Simulation summary

Q: What does r2SCAN give for CdZnTe2 [P3m1]?
A: The C44 is 15.32 GPa, the polycrystalline Poisson's ratio ν (Hill average) is 0.318, the longitudinal wave velocity of the polycrystalline aggregate is 3.462 km s⁻¹, the polycrystalline transverse sound velocity is 1.790 km s⁻¹ and the Debye temperature derived from elastic moduli is 188.8 K.

Q: What does MACE-MPA-0 (machine-learned potential) give for hexagonal ordered SrZnGe0.5Sn0.5 [No. 187]?
A: The C44 is 29.72 GPa, the polycrystalline Poisson's ratio ν (Hill average) is 0.249, the longitudinal wave velocity of the polycrystalline aggregate is 3.926 km s⁻¹, the polycrystalline transverse sound velocity is 2.271 km s⁻¹ and the Debye temperature derived from elastic moduli is 250.3 K.

Q: What does SevenNet-0 (machine-learned potential) give for rhombohedral Pd3Pt3Rh [No. 148]?
A: The C44 is 47.22 GPa, the polycrystalline Poisson's ratio ν (Hill average) is 0.374, the longitudinal wave velocity of the polycrystalline aggregate is 4.197 km s⁻¹, the polycrystalline transverse sound velocity is 1.885 km s⁻¹ and the Debye temperature derived from elastic moduli is 254.5 K.

Q: What does MACE-MPA-0 (machine-learned potential) give for trigonal ordered Ga0.25Al0.75As0.75Sb0.25 [No. 156]?
A: The C44 is 26.12 GPa, the polycrystalline Poisson's ratio ν (Hill average) is 0.307, the Vickers hardness predicted by an empirical model is 4.559 GPa, the longitudinal wave velocity of the polycrystalline aggregate is 5.116 km s⁻¹, the polycrystalline transverse sound velocity is 2.701 km s⁻¹ and the Debye temperature derived from elastic moduli is 307.7 K.

Task: estimate the MACE-MPA-0 (machine-learned potential) result for Mn2FeB2 [P4/mbm].
Answer: C44 241.2 GPa, polycrystalline Poisson's ratio ν (Hill average) 0.185, longitudinal wave velocity of the polycrystalline aggregate 7.758 km s⁻¹, polycrystalline transverse sound velocity 4.822 km s⁻¹ and Debye temperature derived from elastic moduli 782.0 K

Q: What does PET-OMat-S (machine-learned potential) give for tetragonal Pd2CoFe [No. 139]?
A: The C44 is 100.7 GPa, the polycrystalline Poisson's ratio ν (Hill average) is 0.281, the longitudinal wave velocity of the polycrystalline aggregate is 4.997 km s⁻¹, the polycrystalline transverse sound velocity is 2.757 km s⁻¹ and the Debye temperature derived from elastic moduli is 383.7 K.

Task: estimate the MACE-MPA-0 (machine-learned potential) result for rhombohedral TlAcSe2 [No. 166].
Answer: C44 16.62 GPa, polycrystalline Poisson's ratio ν (Hill average) 0.276, longitudinal wave velocity of the polycrystalline aggregate 2.829 km s⁻¹, polycrystalline transverse sound velocity 1.573 km s⁻¹ and Debye temperature derived from elastic moduli 159.1 K

Q: What does MACE-MPA-0 (machine-learned potential) give for rhombohedral Au6BaGe [No. 166]?
A: The C44 is 4.28 GPa and the polycrystalline Poisson's ratio ν (Hill average) is 0.426.

Q: What does PET-MAD-S 1.6 (machine-learned potential) give for tetragonal RhZrMg2 [No. 99] (remark: doubtful: it relaxed to a cell whose proportions differ from the given one's by over 8%)?
A: The C44 is 44.32 GPa, the polycrystalline Poisson's ratio ν (Hill average) is 0.291, the longitudinal wave velocity of the polycrystalline aggregate is 4.544 km s⁻¹, the polycrystalline transverse sound velocity is 2.468 km s⁻¹ and the Debye temperature derived from elastic moduli is 305.0 K.

Task: estimate the SevenNet-l3i5 (machine-learned potential) result for rhombohedral Ru3CrTa2 [No. 166].
Answer: C44 47.74 GPa, largest normal-mode wavenumber at the simulation cell's Brillouin-zone center 271.6 cm^-1, polycrystalline Poisson's ratio ν (Hill average) 0.404, longitudinal wave velocity of the polycrystalline aggregate 4.637 km s⁻¹, polycrystalline transverse sound velocity 1.859 km s⁻¹ and Debye temperature derived from elastic moduli 253.3 K

Task: estimate the HSE06 result for tetragonal MgCs2I4 [No. 139].
Answer: C44 3.14 GPa, polycrystalline Poisson's ratio ν (Hill average) 0.301, longitudinal wave velocity of the polycrystalline aggregate 2.166 km s⁻¹, polycrystalline transverse sound velocity 1.156 km s⁻¹ and Debye temperature derived from elastic moduli 106.5 K

Q: What does SevenNet-l3i5 (machine-learned potential) give for hexagonal Ag3Pt2Sc3 [No. 189]?
A: The C44 is 30.04 GPa, the polycrystalline Poisson's ratio ν (Hill average) is 0.359, the longitudinal wave velocity of the polycrystalline aggregate is 4.053 km s⁻¹, the polycrystalline transverse sound velocity is 1.899 km s⁻¹ and the Debye temperature derived from elastic moduli is 236.1 K.

Q: What does MACE-MPA-0 (machine-learned potential) give for rhombohedral Ir3AlY2 [No. 166]?
A: The C44 is 34.73 GPa, the largest normal-mode wavenumber at the simulation cell's Brillouin-zone center is 313.4 cm^-1, the polycrystalline Poisson's ratio ν (Hill average) is 0.349, the longitudinal wave velocity of the polycrystalline aggregate is 4.225 km s⁻¹, the polycrystalline transverse sound velocity is 2.037 km s⁻¹ and the Debye temperature derived from elastic moduli is 258.8 K.

Q: What does PET-MAD-S 1.6 (machine-learned potential) give for YPdBC [P4/nmm]?
A: The C44 is 70.14 GPa, the polycrystalline Poisson's ratio ν (Hill average) is 0.266, the longitudinal wave velocity of the polycrystalline aggregate is 6.207 km s⁻¹, the polycrystalline transverse sound velocity is 3.506 km s⁻¹ and the Debye temperature derived from elastic moduli is 486.6 K.

Task: estimate the MACE-MPA-0 (machine-learned potential) result for Y3RhAg2Ga3 [P-62m].
Answer: C44 41.36 GPa, largest normal-mode wavenumber at the simulation cell's Brillouin-zone center 185.6 cm^-1, polycrystalline Poisson's ratio ν (Hill average) 0.324, longitudinal wave velocity of the polycrystalline aggregate 4.113 km s⁻¹, polycrystalline transverse sound velocity 2.099 km s⁻¹ and Debye temperature derived from elastic moduli 253.9 K

Q: What does MACE-MPA-0 (machine-learned potential) give for rhombohedral lanthanum yttriate [No. 148]?
A: The C44 is 45.90 GPa, the polycrystalline Poisson's ratio ν (Hill average) is 0.321, the longitudinal wave velocity of the polycrystalline aggregate is 5.663 km s⁻¹, the polycrystalline transverse sound velocity is 2.906 km s⁻¹ and the Debye temperature derived from elastic moduli is 381.7 K.

Q: What does MACE-MPA-0 (machine-learned potential) give for tetragonal AlTiZrSc [No. 129]?
A: The C44 is 61.87 GPa, the polycrystalline Poisson's ratio ν (Hill average) is 0.286, the longitudinal wave velocity of the polycrystalline aggregate is 5.988 km s⁻¹, the polycrystalline transverse sound velocity is 3.280 km s⁻¹ and the Debye temperature derived from elastic moduli is 403.8 K.

Q: What does MACE-MPA-0 (machine-learned potential) give for tetragonal BiAgSb2Te4 [No. 139]?
A: The C44 is 9.09 GPa, the largest normal-mode wavenumber at the simulation cell's Brillouin-zone center is 100.8 cm^-1, the polycrystalline Poisson's ratio ν (Hill average) is 0.323, the longitudinal wave velocity of the polycrystalline aggregate is 3.011 km s⁻¹, the polycrystalline transverse sound velocity is 1.540 km s⁻¹ and the Debye temperature derived from elastic moduli is 163.1 K.